{"formula": "Li3Ga4AsTe6", "sg": "R3", "xc": "DFT (r2SCAN)", "shear modulus μ [GPa]": 18, "modulus of elasticity in tension [GPa]": 47}
{"formula": "SrCa2Pb4S7", "sg": "P1", "xc": "r2SCAN+rVV10", "magnetization M [Bohr magnetons per atom]": 0.00}
{"formula": "Y3Co13B2", "sg": "P6/mmm", "xc": "DFT (r2SCAN)", "formation energy [eV atom⁻¹]": -0.16}
{"formula": "Ti2Te3S", "sg": "C2/m", "xc": "r2SCAN+rVV10", "formation energy [eV atom⁻¹]": -0.99}